Simulation summary

Within CCSD(T)//ωB97X-D3(BJ), the gas-phase dissociation SbCl₃(thf) → SbCl₂(thf) + Cl (thf: tetrahydrofuran) (remark: not checked against measurements) is found to have a bond dissociation energy D_0 of 3.44 eV.
Within B2GP-PLYP-D3(BJ)//ωB97X-D3(BJ), the gas-phase dissociation CrCp(CO)2(NO) → CrCp(CO)2 + NO (remark: not checked against measurements; the double hybrid and the other functionals disagree; spin-contaminated) is found to have a bond dissociation energy D_0 of 4.58 eV.
the gas-phase dissociation Pt(CO)3(SMe2) → Pt(CO)2(SMe2) + CO was studied in PBE0-D3(BJ)//ωB97X-D3(BJ) (remark: not checked against measurements), where its bond dissociation energy D_0 equals 0.81 eV.
the gas-phase dissociation Si(OMe)3(dmae) → Si(OMe)2(dmae) + OCH3 (dmae: 2-dimethylaminoethoxo) was studied in B2GP-PLYP-D3(BJ)//ωB97X-D3(BJ) (remark: not checked against measurements), where its bond dissociation energy D_0 equals 5.15 eV.
Within ωB97M-V//ωB97X-D3(BJ), the gas-phase dissociation Ru(CO)(tBu-dad) → Ru(CO) + tBu-dad (tBu-dad: 1,4-di-tert-butyl-1,4-diazabutadiene) (remark: not checked against measurements; far from the other functionals; a ground state's spin is unsure) is found to have a bond dissociation energy D_0 of 2.45 eV.
Within B2GP-PLYP-D3(BJ)//ωB97X-D3(BJ), the gas-phase dissociation AsMe2(NiPr2) → AsMe(NiPr2) + CH3 (remark: not checked against measurements) is found to have a bond dissociation energy D_0 of 2.54 eV.
the gas-phase dissociation Mo(MeCp)(CO) → Mo(MeCp) + CO was studied in CCSD(T)//ωB97X-D3(BJ) (remark: not checked against measurements; some of this molecule's thresholds have a large triples correction; a ground state's spin is unsure), where its bond dissociation energy D_0 equals 2.35 eV.
the gas-phase dissociation SbCl2(NHtBu) → SbCl2 + NHtBu was studied in CCSD(T)//ωB97X-D3(BJ) (remark: not checked against measurements), where its bond dissociation energy D_0 equals 2.76 eV.